{"formula": "hexagonal Mo3VS8", "sg": "P-6m2", "case": "at 1.5 GPa", "xc": "rev-vdW-DF2", "unit cell dimension a [Å]": 3.152, "unit-cell parameter c [Å]": 23.87, "calculated density [g/cc]": 4.812, "average nearest-neighbor distance [Å]": 2.389, "minimum first-shell distance around V [Å]": 2.344, "d_max from V to its first coordination shell [Å]": 2.344}
{"formula": "Y3PSb2", "sg": "P-3m1", "case": "+1.5% biaxial strain in the (0001) plane", "xc": "DFT (r2SCAN)", "unit cell dimension a [Å]": 4.303, "unit-cell parameter c [Å]": 10.43, "calculated density [g/cc]": 5.374, "average nearest-neighbor distance [Å]": 3.002, "minimum first-shell distance around P [Å]": 2.923, "d_max from P to its first coordination shell [Å]": 2.923}
{"formula": "monoclinic Ca2Sn4Se3S3", "sg": "P2/m", "xc": "DFT-PBEsol", "unit cell dimension a [Å]": 7.152, "b lattice parameter [Å]": 4.128, "unit-cell parameter c [Å]": 10.19, "calculated density [g/cc]": 4.900, "average nearest-neighbor distance [Å]": 2.909, "β (conventional cell) [°]": 90.00}
{"formula": "trigonal HfZrSnSe6", "sg": "P3m1", "case": "at 1.5 GPa", "xc": "DFT-PBEsol", "unit cell dimension a [Å]": 4.719, "unit-cell parameter c [Å]": 11.07, "calculated density [g/cc]": 6.708, "average nearest-neighbor distance [Å]": 2.708, "minimum first-shell distance around Zr [Å]": 2.591, "d_max from Zr to its first coordination shell [Å]": 2.844}
{"formula": "NbWSe2Te2", "sg": "P3m1", "case": "+0.5% biaxial strain in the (0001) plane", "xc": "r2SCAN+rVV10", "unit cell dimension a [Å]": 3.519, "unit-cell parameter c [Å]": 27.13, "calculated density [g/cc]": 7.876, "average nearest-neighbor distance [Å]": 2.654, "minimum first-shell distance around Te [Å]": 2.721, "d_max from Te to its first coordination shell [Å]": 2.797}
{"formula": "γ-gallium monoselenide", "case": "at 1.5 GPa", "xc": "HSE06+D3", "unit cell dimension a [Å]": 3.730, "unit-cell parameter c [Å]": 23.58, "calculated density [g/cc]": 5.213, "average nearest-neighbor distance [Å]": 2.439, "minimum first-shell distance around Se [Å]": 2.444, "d_max from Se to its first coordination shell [Å]": 2.445, "measured": "GaSe (hexagonal) at ambient pressure: density 5.03 g/cm³ (300 K); GaSe (γ, R3m) at ambient pressure: a = 3.755, c = 23.92 Å"}
{"formula": "hexagonal HfAuZn4", "sg": "P6/mmm", "xc": "DFT (r2SCAN)", "unit cell dimension a [Å]": 4.307, "unit-cell parameter c [Å]": 5.878, "calculated density [g/cc]": 11.20, "average nearest-neighbor distance [Å]": 2.621, "minimum first-shell distance around Zn [Å]": 2.487, "d_max from Zn to its first coordination shell [Å]": 2.487}
{"formula": "triclinic C9H5N", "sg": "P-1", "case": "at 0.5 GPa", "xc": "r2SCAN+D3(BJ)", "unit cell dimension a [Å]": 3.689, "b lattice parameter [Å]": 8.651, "unit-cell parameter c [Å]": 10.10, "calculated density [g/cc]": 1.358, "average nearest-neighbor distance [Å]": 1.147, "minimum first-shell distance around C [Å]": 1.080}
{"formula": "orthorhombic In4AlP4Sb", "sg": "Imm2", "case": "+1.5% biaxial strain in the (001) plane", "xc": "DFT (r2SCAN)", "unit cell dimension a [Å]": 4.265, "b lattice parameter [Å]": 4.266, "unit-cell parameter c [Å]": 29.19, "calculated density [g/cc]": 4.577, "average nearest-neighbor distance [Å]": 2.555, "minimum first-shell distance around Al [Å]": 2.441}
{"formula": "Cd4Zn4Se7Te", "sg": "Pmm2", "xc": "hybrid DFT (HSE06)", "unit cell dimension a [Å]": 4.217, "b lattice parameter [Å]": 8.406, "unit-cell parameter c [Å]": 12.03, "calculated density [g/cc]": 5.421, "average nearest-neighbor distance [Å]": 2.539, "minimum first-shell distance around Te [Å]": 2.614}
{"formula": "monoclinic Y2ScInN4", "sg": "C2/m", "xc": "DFT-PBEsol", "unit cell dimension a [Å]": 10.92, "b lattice parameter [Å]": 3.347, "unit-cell parameter c [Å]": 5.809, "calculated density [g/cc]": 6.246, "average nearest-neighbor distance [Å]": 2.320, "β (conventional cell) [°]": 99.76}
{"formula": "rhombohedral Mo2Ru5", "sg": "R-3m", "xc": "DFT (r2SCAN)", "unit cell dimension a [Å]": 2.712, "unit-cell parameter c [Å]": 46.67, "calculated density [g/cc]": 11.68, "average nearest-neighbor distance [Å]": 2.693}